BiKSSe (space group P2/m, no. 10) by r²SCANh → calculated E_g 2.0 eV
NbZr2Hf2N5 (space group R-3m, no. 166) by HSE06 → calculated E_g 0.0 eV
MnC18N5H16O4 (space group P-1), +3% uniaxial strain along [001] by PBEsol+DMFT → calculated E_g 1.8 eV
Kr (space group P63/mmc), +2% uniaxial strain along [1-100], other dimensions held by rVV10 → calculated E_g 6.7 eV [experiment: unstrained Kr (solid, Fm-3m): band gap = 11.7 eV (from Wannier series limit, n=2 and 3 lines, optical exciton series)]